Calculated properties

At the r2SCAN level, Al$_{La}^{×}$ in tetragonal LaPtAlSi$_{2}$ in #107 (45-atom simulation cell) shows a near-Fermi-level density of states (DOS, window half-width ≈ 0.4 eV) of 0.334 states/eV per atom.
At the MGGAC level, Cr$_{Nb}^{×}$ in rhombohedral Nb$_{2}$CrFe$_{3}$ in #166 (24-atom simulation cell) (remark: doubtful) shows a near-Fermi-level density of states (DOS, window half-width ≈ 0.4 eV) of 0.903 states/eV per atom, a spin polarisation in the vicinity of the Fermi level of 0.04 %, a net spin magnetization integrated over the cell of 24.17 μ_B and a largest single-site spin moment (m$_{max}$) of 2.979 μ_B.
According to r2SCAN, v$_{Mg}^{×}$ (next to 1 Ca, 12 Mg and 1 Pd) in monoclinic CaMg$_{11}$Pd in #12 (52-atom simulation cell) has a near-Fermi-level density of states (DOS, window half-width ≈ 0.4 eV) of 0.453 states/eV per atom.
According to BEEF-vdW, Ga$_{i}^{×}$ in tetragonal ordered BaIn$_{2.5}$Ga$_{1.5}$ in #115 (30-atom simulation cell) has a near-Fermi-level density of states (DOS, window half-width ≈ 0.4 eV) of 0.353 states/eV per atom.
According to LDA, TaSn3S8 in P-3m1 has a near-Fermi-level density of states (DOS, window half-width ≈ 0.4 eV) of 0.196 states/eV per atom.
At the PBEsol level, tetragonal Pt$_{4}$Cu in #87 shows a near-Fermi-level density of states (DOS, window half-width ≈ 0.4 eV) of 1.103 states/eV per atom, a modulus of rigidity (Hill average) of 71.43 GPa, a Hill Young's modulus E$_{H}$ of 196.6 GPa, a C$_{11}$ of 336.9 GPa, a C$_{12}$ of 214.3 GPa and a C$_{13}$ of 238.9 GPa.
According to r²SCAN+SOC, cubic MgHfPtZn in #216 has a near-Fermi-level density of states (DOS, window half-width ≈ 0.4 eV) of 0.381 states/eV per atom.
According to r2SCAN, SrAgAlGa5 in P4mm has a near-Fermi-level density of states (DOS, window half-width ≈ 0.4 eV) of 0.269 states/eV per atom.
According to LDA, v$_{Cu}^{×}$ (site 1 of 2) in monoclinic CaMg$_{6}$Cu$_{6}$ in #12 (26-atom simulation cell) has a near-Fermi-level density of states (DOS, window half-width ≈ 0.4 eV) of 0.406 states/eV per atom.
At the r2SCAN level, S substituting for Se (next to 4 Ca and 2 Y) in CaYSe2 in P4/mmm (5% S) shows a near-Fermi-level density of states (DOS, window half-width ≈ 0.4 eV) of 0.304 states/eV per atom.
According to PBEsol, Hg$_{Al}$ (site 2 of 6) in tetragonal CoNi$_{3}$Cu$_{2}$Al$_{6}$ in #99 (8.33% Hg substitution) has a near-Fermi-level density of states (DOS, window half-width ≈ 0.4 eV) of 0.372 states/eV per atom, a spin polarisation in the vicinity of the Fermi level of 2.62 %, a net spin magnetization integrated over the cell of 0.497 μ_B and a largest single-site spin moment (m$_{max}$) of 0.254 μ_B.
At the HSE06 level, orthorhombic YCu$_{3}$Al$_{2}$ in #65 shows a near-Fermi-level density of states (DOS, window half-width ≈ 0.4 eV) of 0.323 states/eV per atom.
At the PBEsol level, tetragonal Sc$_{5}$RuPd$_{4}$ in #123 shows a near-Fermi-level density of states (DOS, window half-width ≈ 0.4 eV) of 0.582 states/eV per atom.
According to mTASK, Bi substituting for S (site 4 of 4) in 6R-TaS2 in R3m (1 in 16) has a near-Fermi-level density of states (DOS, window half-width ≈ 0.4 eV) of 0.426 states/eV per atom.
At the r2SCAN level, tetragonal Ti$_{2}$In in #139 shows a near-Fermi-level density of states (DOS, window half-width ≈ 0.4 eV) of 0.857 states/eV per atom.
According to HSE06, v$_{Ru}^{×}$ in tetragonal RuCo$_{2}$Al$_{3}$ in #123 (24-atom simulation cell) has a near-Fermi-level density of states (DOS, window half-width ≈ 0.4 eV) of 0.169 states/eV per atom.